Calculated properties

CuGa2AsSe2 (I-4m2) by DFT-r2SCAN -> density ρ 5.45 g cm⁻³, energy above the convex hull of competing phases 12 meV per atom, E_coh 3.44 eV atom⁻¹
BeB2C2 (Pmmn) by r2SCAN+rVV10 -> density ρ 2.34 g cm⁻³, energy above the convex hull of competing phases 12 meV per atom, E_coh 6.53 eV atom⁻¹
Li3YIn4 (R-3m) by r2SCAN+rVV10 -> density ρ 5.61 g cm⁻³, energy above the convex hull of competing phases 53 meV per atom, E_coh 2.88 eV atom⁻¹, DOS at EF 0.38 per eV per atom
MgCd2Se3 (Cmc21) by DFT-r2SCAN -> density ρ 4.81 g cm⁻³, energy above the convex hull of competing phases 1 meV per atom, E_coh 2.91 eV atom⁻¹
Ni9In3H2 (P-3m1) by DFT-r2SCAN -> density ρ 9.42 g cm⁻³, energy above the convex hull of competing phases 21 meV per atom, E_coh 3.95 eV atom⁻¹, DOS at EF 0.60 per eV per atom
Th2CN (R-3m) by DFT (LDA) -> density ρ 11.54 g cm⁻³, energy above the convex hull of competing phases 15 meV per atom, DOS at EF 0.39 per eV per atom
Zr3FeCo8 (R3m) by DFT-r2SCAN -> density ρ 8.29 g cm⁻³, energy above the convex hull of competing phases 54 meV per atom, E_coh 5.12 eV atom⁻¹, DOS at EF 0.67 per eV per atom
Mg3NiO4 (I4/mmm) by r2SCAN+U -> density ρ 4.39 g cm⁻³, energy above the convex hull of competing phases -4 meV per atom
Cr3AlC2 (P63/mmc) by DFT-r2SCAN -> density ρ 5.26 g cm⁻³, energy above the convex hull of competing phases 24 meV per atom, E_coh 4.93 eV atom⁻¹, DOS at EF 0.59 per eV per atom
silver zinc gallium selenide (AgZn2GaSe4) (I-42m) by r2SCAN+rVV10 -> density ρ 5.53 g cm⁻³, energy above the convex hull of competing phases 9 meV per atom, E_coh 3.21 eV atom⁻¹
ordered SiTe0.5Se0.5 (R-3m) by DFT-r2SCAN -> density ρ 4.92 g cm⁻³, energy above the convex hull of competing phases 484 meV per atom, E_coh 3.30 eV atom⁻¹, DOS at EF 0.08 per eV per atom
tungsten molybdenum silicide (W2Mo3Si3) (Ibam) by DFT-r2SCAN -> density ρ 10.79 g cm⁻³, energy above the convex hull of competing phases 18 meV per atom, E_coh 6.16 eV atom⁻¹, DOS at EF 0.47 per eV per atom
intermetallic Pr3Pt4 (R-3) by DFT-r2SCAN -> density ρ 12.51 g cm⁻³, energy above the convex hull of competing phases 17 meV per atom, DOS at EF 0.44 per eV per atom
intermetallic LuCu4In (P63mc) by DFT-r2SCAN -> density ρ 10.05 g cm⁻³, energy above the convex hull of competing phases 21 meV per atom, E_coh 4.01 eV atom⁻¹, DOS at EF 0.12 per eV per atom
calcium zinc oxide (Ca3ZnO) (Pm-3m) by r2SCAN+rVV10 -> density ρ 3.06 g cm⁻³, energy above the convex hull of competing phases 53 meV per atom, E_coh 3.59 eV atom⁻¹, DOS at EF 0.52 per eV per atom
gamma-Si3N4 by DFT-r2SCAN -> density ρ 4.03 g cm⁻³, energy above the convex hull of competing phases 161 meV per atom, E_coh 5.86 eV atom⁻¹; vs measured: density = 4.03 g/cm³ (γ, spinel); Si3N4 (hexagonal): cohesive energy = 5.93 eV per atom (atomization energy from thermochemical data at 298 K)